Simulation summary

Compound	Space group	Case	Functional	Result	experiment
Ir3 Ti2 V1	P3m1	at 6 GPa	LAK	D(E) averaged from about 0.2 eV below to about 0.2 eV above E_F 0.674 states/eV per atom	-
Li1 Se6 Ti3	P-3m1	-	DFT-LDA	D(E) averaged from about 0.2 eV below to about 0.2 eV above E_F 0.424 states/eV per atom	-
Pt3NiGeSi3	Pm	+1% uniaxial strain along [100]	DFT (PBE)	D(E) averaged from about 0.2 eV below to about 0.2 eV above E_F 0.278 states/eV per atom	-
Ba1 Bi1 Cu1	P63/mmc	at 1 GPa	DFT (PBEsol)	D(E) averaged from about 0.2 eV below to about 0.2 eV above E_F 0.158 states/eV per atom	-
C1 N1 Zr2	R-3m	-2.25% uniaxial strain along [11-20], other dimensions held	DFT (PBEsol)	D(E) averaged from about 0.2 eV below to about 0.2 eV above E_F 0.249 states/eV per atom; ⟨v_F⟩ 8.259 10⁵ m/s; ΔE vs. the undeformed cell 10.14 meV per atom; axial stress under uniaxial loading (tensile positive) -11.79 GPa	-
Cd1 Hf1 In2 O6	P-6m2	on the lattice of MgIn2HfO6	vdW-DF2	D(E) averaged from about 0.2 eV below to about 0.2 eV above E_F 0.111 states/eV per atom	-
Ru2CoNi	Fm-3m	at 6 GPa	DFT (PBEsol)	D(E) averaged from about 0.2 eV below to about 0.2 eV above E_F 1.408 states/eV per atom; ⟨v_F⟩ 2.972 10⁵ m/s; spin polarization near the Fermi level -43.42 %; maximum local spin moment 1.414 Bohr magnetons	-
Ni3 Pt1	Pm-3m	on the lattice of Ni3Fe	WC	D(E) averaged from about 0.2 eV below to about 0.2 eV above E_F 1.624 states/eV per atom; spin polarization near the Fermi level -54.41 %; maximum local spin moment 0.587 Bohr magnetons	-
Li2 N1 P1 Pb1	P4/mmm	-	PBE+D3(BJ)	D(E) averaged from about 0.2 eV below to about 0.2 eV above E_F 0.468 states/eV per atom	-
Si2 V1 Zr1	Pmn21	+5.4% shear strain between [001] and [010]	DFT-LDA	D(E) averaged from about 0.2 eV below to about 0.2 eV above E_F 0.658 states/eV per atom; ΔE vs. the undeformed cell 14.02 meV per atom; τ 5.633 GPa	-
S1 Se1 Ta1	-	two-dimensional crystal	DFT (r2SCAN)	D(E) averaged from about 0.2 eV below to about 0.2 eV above E_F 0.774 states/eV per atom	-
Hf5 Ta1	P-62m	-	DFT (PBEsol)	D(E) averaged from about 0.2 eV below to about 0.2 eV above E_F 1.181 states/eV per atom	-
ordered Sn0.125Si0.375Ge0.5	R3m	-1.2% biaxial strain in the (10-10) plane	GFN1-xTB (tight binding)	D(E) averaged from about 0.2 eV below to about 0.2 eV above E_F 0.050 states/eV per atom; ΔE vs. the undeformed cell 2.853 meV per atom; avg. in-plane stress (+ = tension) -1.545 GPa	-
A15 V3Ge	Pm-3n	-4.5% biaxial strain in the (001) plane	DFT (PBE)	D(E) averaged from about 0.2 eV below to about 0.2 eV above E_F 0.870 states/eV per atom	-
Ti3Cr3S	Cm	-	vdW-DF-cx	D(E) averaged from about 0.2 eV below to about 0.2 eV above E_F 0.728 states/eV per atom	-
BaY2MnO5	Immm	+1.6% uniaxial strain along [100]	DFT (PBE)	D(E) averaged from about 0.2 eV below to about 0.2 eV above E_F 0.210 states/eV per atom; spin polarization near the Fermi level -41.37 %; maximum local spin moment 3.851 Bohr magnetons	-
Si2 Ta1 Ti1	Pmmm	-	DFT (PBE)	D(E) averaged from about 0.2 eV below to about 0.2 eV above E_F 0.538 states/eV per atom; ⟨v_F⟩ 5.322 10⁵ m/s	-
Al2 Ir1 Rh1	P4/mmm	+2% biaxial strain in the (001) plane, other dimensions held	DFT-LDA	D(E) averaged from about 0.2 eV below to about 0.2 eV above E_F 0.297 states/eV per atom; ⟨v_F⟩ 4.333 10⁵ m/s; ΔE vs. the undeformed cell 16.57 meV per atom; avg. in-plane stress (+ = tension) 9.784 GPa	-
MnAu2	I4/mmm	-	DFT (PBEsol)	D(E) averaged from about 0.2 eV below to about 0.2 eV above E_F 0.295 states/eV per atom; ⟨v_F⟩ 8.533 10⁵ m/s; spin polarization near the Fermi level 0.18 %; maximum local spin moment 3.853 Bohr magnetons	ordered moment = 3.04 μB (tetragonal, for Mn, 290 K)
ordered Ti0.5Zr0.5C	P4/mmm	-	DFT-LDA	D(E) averaged from about 0.2 eV below to about 0.2 eV above E_F 0.158 states/eV per atom; ⟨v_F⟩ 4.832 10⁵ m/s	-
Ti	P6/mmm	-	DFT (PBE)	D(E) averaged from about 0.2 eV below to about 0.2 eV above E_F 0.935 states/eV per atom; ⟨v_F⟩ 2.361 10⁵ m/s	-
Hf1 N4 Nb1 Ti2	Pmm2	-	r²SCAN+rVV10	D(E) averaged from about 0.2 eV below to about 0.2 eV above E_F 0.386 states/eV per atom	-
Hf1 O6 Sn1 Ta1	Imm2	-	LAK	D(E) averaged from about 0.2 eV below to about 0.2 eV above E_F 0.121 states/eV per atom	-
Au1 In2 Sb3	P-3m1	on the lattice of In2GaSb3	DFT (r2SCAN)	D(E) averaged from about 0.2 eV below to about 0.2 eV above E_F 0.524 states/eV per atom	-